First-principles data

Compound; Space group; Functional; Result
LiMoSbO6; Pna21, No. 33; r2SCAN; "hole polaron level above the VBM 2.15 eV; EST(h⁺) 0.775 eV"
PrPO4; I41/amd, No. 141; r2SCAN; "hole polaron level above the VBM 1.61 eV; EST(h⁺) 0.535 eV"
Sr3(BO3)2; R-3c, No. 167; r2SCAN; "hole polaron level above the VBM 2.13 eV; EST(h⁺) 0.75 eV"
alpha-SrAl2O4; -; r2SCAN; "hole polaron level above the VBM 2.46 eV; EST(h⁺) 1.027 eV"
Rb2Zn3S4; Ibam; r2SCAN; "hole polaron level above the VBM 0.90 eV; EST(h⁺) 0.15 eV"
α-BiNbO4; -; r2SCAN; "hole polaron level above the VBM 1.36 eV; EST(h⁺) 0.33 eV"
Sr2(O2)F2; C2/m, No. 12; r2SCAN; "hole polaron level above the VBM 2.75 eV; EST(h⁺) 1.227 eV"
SnC2O4; C2/c; r2SCAN+rVV10; "hole polaron level above the VBM 1.95 eV; EST(h⁺) 0.691 eV"
Mg4Sb2O9; P-3c1, No. 165; r2SCAN; "hole polaron level above the VBM 1.94 eV; EST(h⁺) 0.732 eV"
KMo2SbO8; P-1, No. 2; r2SCAN; "hole polaron level above the VBM 1.59 eV; EST(h⁺) 0.59 eV; depth of the self-trapped hole level on O 0.00 eV"
BaIBr; Pnma, No. 62; r2SCAN+rVV10; "hole polaron level above the VBM 1.43 eV; EST(h⁺) 0.396 eV"
BaHf(BO3)2; R-3c, No. 167; r2SCAN; "hole polaron level above the VBM 2.05 eV; EST(h⁺) 0.73 eV; depth of the self-trapped hole level on O 2.05 eV"
CsBrO4; I41/amd, No. 141; r2SCAN+rVV10; "hole polaron level above the VBM 2.27 eV; EST(h⁺) 0.847 eV"
ordered Ga1.75Al0.25O3; P-1, No. 2; r2SCAN; "hole polaron level above the VBM 1.80 eV; EST(h⁺) 0.625 eV"
ordered Sr0.8Ca0.2Cl2; Immm, No. 71; r2SCAN; "hole polaron level above the VBM 3.01 eV; EST(h⁺) 1.102 eV"
Sr2Al6O11; Pnnm; r2SCAN; "hole polaron level above the VBM 2.74 eV; EST(h⁺) 1.217 eV"
TaSbO4; Pnna, No. 52; r2SCAN; "hole polaron level above the VBM 1.45 eV; EST(h⁺) 0.44 eV"
CaTiTeO6; P312, No. 149; r2SCAN; "hole polaron level above the VBM 1.94 eV; EST(h⁺) 0.71 eV"
Ge(TeO3)2; P21/c, No. 14; r2SCAN; "hole polaron level above the VBM 1.78 eV; EST(h⁺) 0.50 eV"
scheelite-type SrMoO4; I41/a, No. 88; r2SCAN; "hole polaron level above the VBM 1.79 eV; EST(h⁺) 0.53 eV"
Ruddlesden-Popper Ba2SnO4; I4/mmm, No. 139; r2SCAN; "hole polaron level above the VBM 1.42 eV; EST(h⁺) 0.44 eV; depth of the self-trapped hole level on O 1.42 eV"
SiC6P2H18Cl4; P21/c, No. 14; r2SCAN+rVV10; "hole polaron level above the VBM 3.03 eV; EST(h⁺) 0.858 eV"
otavite (CdCO3); -; r2SCAN+rVV10; "hole polaron level above the VBM 1.22 eV; EST(h⁺) 0.44 eV"
CNSF5; Pnma, No. 62; r2SCAN+rVV10; "hole polaron level above the VBM 3.73 eV; EST(h⁺) 1.253 eV"
benitoite-type BaSi4O9; -; r2SCAN; "hole polaron level above the VBM 1.95 eV; EST(h⁺) 0.686 eV"
KNaTe; Pnma, No. 62; r2SCAN; "hole polaron level above the VBM 0.46 eV; EST(h⁺) 0.101 eV"
Ba2Mg(BO3)2; R-3m, No. 166; r2SCAN; "hole polaron level above the VBM 1.56 eV; EST(h⁺) 0.428 eV"
B3 MgO; -; r2SCAN; "hole polaron level above the VBM 1.61 eV; EST(h⁺) 0.589 eV"
In2(N2H6)F8·2H2O; P-1; r2SCAN+rVV10; "hole polaron level above the VBM 5.63 eV; EST(h⁺) 2.018 eV"
ZnAl2O4 spinel; Fd-3m; r2SCAN; "hole polaron level above the VBM 1.00 eV; EST(h⁺) 0.222 eV"
Sn2(BF4)F3; Pnma; r2SCAN+rVV10; "hole polaron level above the VBM 3.08 eV; EST(h⁺) 1.244 eV"
Bi2O2(TeO3); Aem2, No. 39; r2SCAN+rVV10; "hole polaron level above the VBM 0.93 eV; EST(h⁺) 0.30 eV"